Calculated properties

LaOs4Sb12 (Im-3), at 6 GPa
functional: r2SCAN meta-GGA
remark: doubtful
mean density of states in a window of roughly ±0.4 eV centred on E_F: 0.305 states/eV per atom

PtZrSn₃S₇ (No. 107), at the lattice parameters of Pb₃ZrPtS₇
functional: DFT (PBE)
remark: doubtful
mean density of states in a window of roughly ±0.4 eV centred on E_F: 0.257 states/eV per atom